Simulation summary

GaSe monolayer, free-standing, with one top-side Se point vacancy and one In atom; rev-vdW-DF2 on r²SCAN+rVV10 geometries (remark: the same calculation in r2SCAN+rVV10 missed its lab check); E_bind at the most favourable binding site, free-atom reference, positive when bound: 1.87 eV; energy at the top of the pass-through barrier, relative to the atom far from the sheet: 0.31 eV; energy relative to an adatom on the pristine sheet at its deepest site: -0.92 eV; energy of the penetration transition state referenced to the adatom on the pristine sheet: 1.25 eV
single Cd atom on freestanding monolayer h-BN with a tetravacancy (one B and its three nearest neighbours missing); HSE06+rVV10 on r²SCAN+rVV10 geometries (remark: the same calculation in r2SCAN+rVV10 missed its lab check); E_bind at the most favourable binding site, free-atom reference, positive when bound: 0.21 eV; energy at the top of the pass-through barrier, relative to the atom far from the sheet: 2.26 eV; energy relative to an adatom on the pristine sheet at its deepest site: -0.05 eV; energy of the penetration transition state referenced to the adatom on the pristine sheet: 2.42 eV
Cu (Fm-3m), Mg_Cu–Cl_Cu defect pair, 2.51 Å pair in a 108-site cell, parent sites 2.53 Å apart, 4 host atoms common to both first shells; PBEsol on rescaled r²SCAN geometries (remark: the same calculation in r2SCAN missed its lab check on indium's pairs in Cu and Ag); binding energy (positive for attraction): 0.216 eV
individual Y atom on a free-standing 1H-MoS2 monolayer in which O occupies one S site of the upper S plane; r²SCAN+rVV10 (remark: this method missed its lab check); E_bind at the most favourable binding site, free-atom reference, positive when bound: 4.01 eV; energy at the top of the pass-through barrier, relative to the atom far from the sheet: 0.92 eV; adsorption energy at the most stable site relative to bulk Y, negative if more stable than the bulk: 0.33 eV; relative energy of the pass-through transition state (zero: Y atom in its bulk): 5.25 eV; energy relative to an adatom on the pristine sheet at its deepest site: -1.37 eV; energy of the penetration transition state referenced to the adatom on the pristine sheet: 3.56 eV
individual Mo atom on a free-standing 1H-WSe2 monolayer in which O occupies one Se site of the upper Se plane; r²SCAN+rVV10 (remark: this method missed its lab check; a lower state that displaces an atom of the sheet isn't counted); E_bind at the most favourable binding site, free-atom reference, positive when bound: 1.67 eV; adsorption energy at the most stable site relative to bulk Mo, negative if more stable than the bulk: 4.32 eV; energy relative to an adatom on the pristine sheet at its deepest site: -0.95 eV
Sn single atom on defective free-standing 1H-WSe2 monolayer with a four-atom vacancy (1 W + 3 neighbouring Se) cut from the upper side; RPBE on r²SCAN+rVV10 geometries (remark: the same calculation in r2SCAN+rVV10 missed its lab check); E_bind at the most favourable binding site, free-atom reference, positive when bound: 2.20 eV; energy at the top of the pass-through barrier, relative to the atom far from the sheet: -1.63 eV; energy relative to an adatom on the pristine sheet at its deepest site: -1.74 eV; energy of the penetration transition state referenced to the adatom on the pristine sheet: -1.17 eV
one Cr atom on free-standing graphene with a single C vacancy; r²SCAN+rVV10 (remark: this method missed its lab check); E_bind at the most favourable binding site, free-atom reference, positive when bound: 5.96 eV; energy at the top of the pass-through barrier, relative to the atom far from the sheet: -2.66 eV; adsorption energy at the most stable site relative to bulk Cr, negative if more stable than the bulk: -2.21 eV; relative energy of the pass-through transition state (zero: Cr atom in its bulk): 1.09 eV; energy relative to an adatom on the pristine sheet at its deepest site: -5.54 eV; energy of the penetration transition state referenced to the adatom on the pristine sheet: -2.24 eV
single Na atom on free-standing graphene with an N-doped divacancy (4 rim C atoms replaced by N); RPBE on r²SCAN+rVV10 geometries (remark: the same calculation in r2SCAN+rVV10 missed its lab check); E_bind at the most favourable binding site, free-atom reference, positive when bound: 2.88 eV; energy at the top of the pass-through barrier, relative to the atom far from the sheet: -1.77 eV; energy relative to an adatom on the pristine sheet at its deepest site: -2.44 eV; energy of the penetration transition state referenced to the adatom on the pristine sheet: -1.33 eV
one Ca atom on free-standing nanoporous graphene with a pore made by removing one carbon hexagon, its 6 rim atoms replaced by N; rev-vdW-DF2 on r²SCAN+rVV10 geometries (remark: the same calculation in r2SCAN+rVV10 missed its lab check); E_bind at the most favourable binding site, free-atom reference, positive when bound: 7.04 eV; energy relative to an adatom on the pristine sheet at its deepest site: -6.13 eV
single W atom on suspended h-BN monolayer with a tetravacancy centred on one N whose 6 edge atoms are each terminated by one H; HSE06+rVV10 on r²SCAN+rVV10 geometries (remark: the same calculation in r2SCAN+rVV10 missed its lab check); E_bind at the most favourable binding site, free-atom reference, positive when bound: 0.37 eV; energy at the top of the pass-through barrier, relative to the atom far from the sheet: 0.94 eV; energy relative to an adatom on the pristine sheet at its deepest site: -0.04 eV; energy of the penetration transition state referenced to the adatom on the pristine sheet: 1.27 eV
one V atom on a free-standing octahedral (1T) HfSe2 monolayer missing one Se atom from the upper face and a nearest Se atom from the lower face; RPBE on r²SCAN+rVV10 geometries (remark: the same calculation in r2SCAN+rVV10 missed its lab check; the empty opening is metastable); E_bind at the most favourable binding site, free-atom reference, positive when bound: 3.37 eV; energy relative to an adatom on the pristine sheet at its deepest site: -0.37 eV
one niobium atom on an unsupported, defect-free monolayer of 1H-MoS2; rev-vdW-DF2 on r²SCAN+rVV10 geometries (remark: the same calculation in r2SCAN+rVV10 missed its lab check; a lower state that displaces an atom of the sheet isn't counted); E_bind at the most favourable binding site, free-atom reference, positive when bound: 2.97 eV